DFT results

| crystal | system | functional | remark | nuclear quadrupole coupling constant C_Q of ¹⁷O [MHz] | EFG tensor asymmetry |
|---|---|---|---|---|---|
| amorphous InGaZnO4 of low density (5.24 g/cm³) | O atom (bonded to 2 Ga and 1 Zn; 3.57 Å from the defect) at an O vacancy (charge 0; the missing O was bonded to 1 In and 2 Zn; nearest metals In at 1.7 Å, Zn at 1.7 Å, Zn at 2.9 Å, Ga at 3.1 Å and Ga at 3.3 Å) | DFT-r2SCAN | such values missed their lab check; a learned potential made the glass | 5.99 | 0.30 |